Computed values

1. CuAl5Se8 (space group P-42m): r²SCAN calculated E_g (direct) 1.80 eV
2. Nb3W(PO4)6 (space group R3): HSE06 calculated E_g (direct) 0.74 eV
3. YSiSe3 (space group P2_1/c): r²SCAN calculated E_g (direct) 2.33 eV
4. OsBr6Cl2 (space group P2_1/c): HSE06 calculated E_g (direct) 1.35 eV